Computed values

As1 Lu1 Pd1 [P31m, no. 157], neutral Pd on the Lu site, 27-atom supercell, referenced to the pure elements by DFT-HSE06 (remark: doubtful: it includes the strain energy of another functional's geometry) => E_form 3.08 eV
La4 Se5 Y1 [I4/m, no. 87] by SevenNet-l3i5 (machine-learned potential) => bulk modulus B 74 GPa
Rb3KZnP2 [R3m] by DFT-PBEsol (remark: doubtful) => static dielectric constant ε0 8.8
I1 Te1 V1 [P21/m, no. 11], nanosheet, 1L by HSE06+D3 => mean nearest-neighbor separation 2.699 angstrom, vertical distance between the top and bottom atoms 3.543 angstrom, lattice parameter a 3.926 angstrom, lattice constant b 6.536 angstrom
S3 Te2 Zn5 [R3m, no. 160], P on the S site (site 3 of 3), 1 out of 12 by DFT-HSE06 => calculated largest Eg near the Fermi energy 1.441 eV, calculated energy gap between occupied and unoccupied states 0.000 eV
Pt2B [P63/mmc] by DFT-r2SCAN => D(E) averaged from about 0.4 eV below to about 0.4 eV above EF 0.487 states/eV per atom
Ca2Zn2SO3 [Pmm2] by HSE06@PBE => calculated bandgap energy 2.46 eV
As1 Cu2 K4 Sb1 [Amm2, no. 38], neutral As on the Cu site, simulation box of 32 atoms by DFT-HSE06 => calculated largest Eg near the Fermi energy 1.076 eV, calculated energy gap between occupied and unoccupied states 1.076 eV
Nb1 Sb1 Ti1 [P4/nmm, no. 129] by PET-OMat-S (machine-learned potential) => formation energy per atom -0.29 eV per atom
NbVO5 [P4/nmm], (100) surface, 6.8 Å film by DFT-HSE06 => calculated bandgap energy 4.07 eV
Ca2 Cu4 Ga2 La1 [C2/m, no. 12], neutral vacancy on the Cu sublattice (10-fold site), 27-atom supercell, referenced to the pure elements by DFT-HSE06 (remark: doubtful: it includes the strain energy of another functional's geometry) => E_form 0.57 eV
In1 Pd2 Sr1(10-10) [P63/mmc, no. 194], 4.0-Å-thick slab by DFT-r2SCAN (remark: doubtful) => work function 2.85 eV
Ag1 F6 Pd1 Rb2 [I4/mmm, no. 139], neutral Rb interstitial, 30-atom supercell, referenced to the pure elements by MACE-MPA-0 (machine-learned potential) => E_form 0.23 eV
Hf2S3Te [C2/m], sheet, 3 layers by DFT-r2SCAN (remark: doubtful) => ionization potential 5.22 eV
trigonal silver fulminate (AgNCO) [R-3], P substituting for C, 1 in 6 by DFT-PBEsol => cell length c 5.740 angstrom, average distance from the dopant atom to the nearest neighboring atom 1.564 angstrom, ΔV/V (per-atom volumes) 7.100 %
Ti3Ni3GeSi2, (10-10) film, about 10 Å thick (on the ordered crystal's own axes) by DFT-HSE06 => calculated bandgap energy 0.00 eV
Al7 As3 P4 [P1, no. 1], neutral vacancy on the P sublattice (site 2 of 2), simulation box of 28 atoms by DFT-r2SCAN => net magnetic moment of the simulation cell (spin only) 0.999 Bohr magnetons, maximum site-projected spin moment 0.052 Bohr magnetons
O6 Os1 Sr2 [P-3, no. 147], Sc on the Sr site, 1 out of 6 by WC (remark: doubtful: it includes the strain energy of another functional's geometry) => ΔE_sub -0.51 eV
Ca2 Ir3 O8 [R-3m, no. 166], Ag on the Ca site, 1 out of 4 by SG4 => ΔE_sub 6.43 eV
TeOSe [P21/m], P substituting for Se, 1 in 8 by DFT-PBEsol => net magnetic moment of the simulation cell (spin only) 1 Bohr magnetons, maximum site-projected spin moment 0.686 Bohr magnetons
C1 Ge3 Si2 [P3m1, no. 156] by DFT-PBEsol => formation energy per atom 0.40 eV per atom
InGa5P4As2 [Cm], Zn substituting for Ga (site 4 of 5), 1 in 15 by DFT (LDA) (remark: doubtful: it includes the strain energy of another functional's geometry) => ΔE_sub 0.74 eV
Ge1 Se2 Sn1 [P21/c, no. 14], neutral O interstitial defect, 32-atom supercell, referenced to the pure elements by DFT-HSE06 (remark: doubtful: it includes the strain energy of another functional's geometry) => E_form -1.03 eV
Al3 Hf3 Pd2 Rh1 [P-62m, no. 189] by DFT-r2SCAN => formation energy per atom -0.81 eV per atom